| Crystal | Symmetry | Case | Theory | Result |
|---|---|---|---|---|
| Pd2PtZn3 | Cmmm, orthorhombic | (131) facet | PET-MAD | adsorption energy of intact CH4 from a machine-learned potential, with geometries optimized by the same potential -0.12 eV; CH4 dissociation final-state energy EFS (adjacent fragments, ML potential energies and geometries) 0.48 eV |
| Zr2Ni2SnSb | P-4m2 | (100) surface | PET-MAD | adsorption energy of intact CH4 from a machine-learned potential, with geometries optimized by the same potential -0.56 eV; CH4 dissociation final-state energy EFS (adjacent fragments, ML potential energies and geometries) -1.30 eV |
| YIrSn | P-62m, hexagonal | (11-21) facet | PET-MAD | adsorption energy of intact CH4 from a machine-learned potential, with geometries optimized by the same potential -0.36 eV; CH4 dissociation final-state energy EFS (adjacent fragments, ML potential energies and geometries) -0.35 eV |
| LaPtZn | Pnma, orthorhombic | (210) facet | PET-MAD | adsorption energy of intact CH4 from a machine-learned potential, with geometries optimized by the same potential -0.42 eV |
| YRuIn | Pnma | (210) surface | PET-MAD | adsorption energy of intact CH4 from a machine-learned potential, with geometries optimized by the same potential -0.29 eV; CH4 dissociation final-state energy EFS (adjacent fragments, ML potential energies and geometries) -0.61 eV |